Fe3N2 (I4/mmm) (no spin) was studied in rSCAN (remark: doubtful: it includes the strain energy of another functional's geometry), where its ΔE relative to the FM-initialized calculation equals 747.0 meV per Fe atom.